First-principles data

ordered GeTe0.25Se0.75 (No. 160), holes by HSE06 + spin-orbit coupling -> peak relaxation-time-normalized power factor at 300 K 10 ×10¹⁰ W/(m K² s), peak relaxation-time-normalized power factor at 600 K 32 ×10¹⁰ W/(m K² s), peak relaxation-time-normalized power factor at 900 K 54 ×10¹⁰ W/(m K² s)
SrYO(BO3) (No. 62), electrons as charge carriers by HSE06 + spin-orbit coupling -> thermoelectric power at 300 K and a carrier density of 1e+18 cm⁻³ -417 uV/K, thermoelectric power at 300 K and a carrier density of 1e+19 cm⁻³ -225 uV/K, thermoelectric power at 300 K and a carrier density of 1e+20 cm⁻³ -76 uV/K, thermoelectric power at 300 K and a carrier density of 1e+21 cm⁻³ -28 uV/K
Sr2Ca2BiSbO (No. 107) by HSE06 + spin-orbit coupling -> Seebeck coefficient S (undoped, DOS scattering, 600 K) -400 uV/K, Seebeck coefficient S (undoped, DOS scattering, 900 K) -295 uV/K
InGaCrF6 (C2), at 300 K by r2SCAN+U -> κph 0.74 W m-1 K-1, lattice thermal conductivity without isotope scattering 0.74 W m-1 K-1, κph with boundary scattering for 100 nm grains 0.71 W m-1 K-1, phononic thermal diffusivity 0.34 mm²/s, constant-volume heat capacity 2.16 MJ/(m³ K), Cv-weighted anharmonic phonon linewidth as % of frequency 8.0
LiCl·H2O (Cmcm) by r2SCAN (remark: without LO-TO splitting) -> maximum zone-center phonon frequency (no LO-TO splitting) 3520 cm⁻¹
KHg2O2I (P6222), at 300 K by r2SCAN+rVV10 -> median heat-carrier MFP 6.1 nm, median heat-carrier speed 1.4 km s⁻¹, median τ of heat-carrying phonons 3.8 ps
Sr2CuO2Cl (No. 166) by r2SCAN (remark: without LO-TO splitting) -> maximum zone-center phonon frequency (no LO-TO splitting) 647 cm⁻¹
Gd6IrO12 (No. 148) by r2SCAN -> rms vibrational amplitude of gadolinium in the c direction at 298 K 0.066 Å, rms displacement of Gd perpendicular to c at 298 K 0.068 Å, rms vibrational amplitude of iridium in the c direction at 298 K 0.054 Å, rms displacement of Ir perpendicular to c at 298 K 0.055 Å, rms vibrational amplitude of oxygen in the c direction at 298 K 0.079 Å, rms displacement of O perpendicular to c at 298 K 0.081 Å
Sr2(SO3)(SO4) (No. 8) by r2SCAN -> elastic constant C11 59.8 GPa, elastic constant C12 18.7 GPa, elastic constant C13 18.3 GPa, elastic constant C22 86.8 GPa, elastic constant C23 32.3 GPa, elastic constant C33 69.7 GPa
Ni21InB20 (No. 221) by r2SCAN (remark: without LO-TO splitting) -> maximum zone-center phonon frequency (no LO-TO splitting) 837 cm⁻¹
Sn3TeS8 (R-3m), holes by HSE06 + spin-orbit coupling -> thermoelectric power at 300 K and a carrier density of 1e+18 cm⁻³ 637 uV/K, thermoelectric power at 300 K and a carrier density of 1e+19 cm⁻³ 438 uV/K, thermoelectric power at 300 K and a carrier density of 1e+20 cm⁻³ 242 uV/K, thermoelectric power at 300 K and a carrier density of 1e+21 cm⁻³ 64 uV/K
tetragonal pentatantalum trisilicide by r2SCAN -> percent a-axis strain at 1% volumetric strain 0.30, percent change in lattice parameter c per 1% change in volume 0.40